{"compound": "Li2GeSSe2", "space_group": "Cmc2_1", "method": "r2SCAN", "CBM effective mass [m0]": 0.68}
{"compound": "MgSiO3", "space_group": "Ibam", "system": "+3.38% shear strain between [001] and [010]", "method": "HSE06", "lowest optical-branch frequency at the BZ center (negative for an imaginary mode) [cm-1]": 25.99}
{"compound": "Pd2PtIn3", "space_group": "P-3m1", "method": "BEEF-vdW", "formation energy [eV/atom]": -0.5}
{"compound": "In2Al2P3As", "space_group": "R3m", "system": "+3% biaxial strain in the (0001) plane, other dimensions held", "method": "r2SCAN", "computed direct band gap [eV]": 1.135}